Simulation summary

formula	symmetry	functional	density ρ [g/cm3]	cohesive energy (E_coh) [eV per atom]	Fermi-level density of states [per eV per atom]
silver oxide (Ag3O)	No. 164	DFT (r2SCAN)	9.44	2.86	0.523